According to Boltzmann equation in r²SCAN, with Bi's mass set to 74.9, AcBi (space group Fm-3m) (temperature: 300, mass of: Bi, mass: 74.9) has a ratio of maximum to minimum directional lattice thermal conductivity at 300 K from the Boltzmann transport equation with r2SCAN and an altered atomic mass for one element of 1.00, a r²SCAN BTE mode-averaged phonon linewidth normalized by frequency at 300 K with mass substitution on one element of 0.70 %, a coherence fraction κ_C/(κ_P + κ_C) at 300 K from r2SCAN BTE calculations with one element's mass modified of 0.00 %, a four-phonon scattering fraction for heat-carrying modes at 300 K from the Boltzmann transport equation with r2SCAN and an altered atomic mass for one element of 12.0 % and a phonon mean free path at 50% cumulative lattice thermal conductivity at 300 K (BTE, r2SCAN, one element's mass changed) of 60.8 nm.